DFT results

1. Y3Cu2Ga7 in C2/m, neutral Ga vacancy (7-fold site), 36-atom cell, from the pure elements: PET-MAD-S 1.6 (machine-learned potential) formation enthalpy 1.1 eV
2. TaMn (110) surface in Pm-3m, 8.6 Å slab: HSE06 calculated E_gap 0.0 eV
3. W2C in Pbcn, P substituting for C, 1 in 8: SevenNet-0 (machine-learned potential) energy of substitution 0.9 eV
4. Y2Co2Ga in Cmmm: MACE-MPA-0 (machine-learned potential) bulk modulus 83 GPa
5. ZrNi4P2 (001) surface in P4_2/mnm, 7.1 Å slab: PBEsol E_surf 2.3 J/m2
6. YGaAl2 in P4/mmm, Si substituting for Al, 1 in 16: r²SCAN lattice parameter a 4.216 Å, lattice parameter c 4.274 Å, ⟨d⟩ from the doped site to its 12 NNs 3.003 Å, ΔV/V (per-atom volumes) -0.137 %
7. Cd6Zn6S9Te2Se in P31m: rev-vdW-DF2 (remark: doubtful: it includes the strain energy of another functional's geometry) ΔHf -0.7 eV/atom
8. Ti3PtO in I4/mcm: HSE06 N(E) within ~0.4 eV of EF 0.678 states/eV per atom
9. Sr2RuPt3Ge4 in P-4m2, Ag_{Pt} defect (4-fold site), 1/9 substitution: r²SCAN+rVV10 (remark: doubtful: it includes the strain energy of another functional's geometry) energy of substitution 1.9 eV
10. Zr3Ni (110) surface in Cmcm, 12.3 Å slab: r²SCAN E_surf 1.9 J/m2
11. NbPd7 (100) surface in I4/mmm, 3.9 Å slab: r²SCAN+SOC (remark: doubtful: it includes the strain energy of another functional's geometry) E_surf 1.8 J/m2
12. Ga2AlP2Sb in Cm: PBEsol bulk modulus 72 GPa